formula & symmetry & theory & result \\
\hline
Al12Ag7Sr2 & P-6 & r²SCAN & volume 19.0 Å³/atom \\
AlFrTe2 & C2/c & HSE06 & computed band gap 2.70 eV \\
TiGa2F6 & P-3m1 & r²SCAN+U+rVV10 & mean Bader charge (Ga) 0.88 e; mean Bader charge (Ti) 2.59 e; mean Bader charge (F) -0.72 e \\
SnAu8Cu2 & Cmmm & r²SCAN & mean Bader charge (Cu) 0.35 e; mean Bader charge (Au) -0.21 e; mean Bader charge (Sn) 0.96 e \\
TaNi4Zn5 & P4/mmm & r²SCAN & absorption of a small sphere in water (400 to 700 nm) 22 μm²/μm³; absorption of a small sphere in water (700 to 1350 nm) 4.8 μm²/μm³ \\
Al4GaZn2 & R-3m & r²SCAN & permittivity at 633 nm (ε1) -50; permittivity at 633 nm (ε2) 34 \\
MoNpBaO6 & P312 & r²SCAN & electron density of states mass 7.9 m_e; effective density of conduction states at 300 K 5.5e+20 per cm³; distance to the next conduction band of its spin 0.01 eV; hole mass 36 m_e; hole density of states mass 27 m_e; effective density of valence states at 300 K 3.5e+21 per cm³ \\
MnCe3K4Se8 & R-3m & r²SCAN+rVV10 & electrons per atom (filled shells, K 3p) 6.0; band centre from the Fermi level (filled shells, K 3p) -13.89 eV; electrons per atom (filled shells, Ce 5d) 1.9; electrons per atom (filled shells, Ce 4f) 1.2; band centre from the Fermi level (filled shells, Ce 4f) -0.49 eV; electrons per atom (filled shells, Mn 3d) 5.3 \\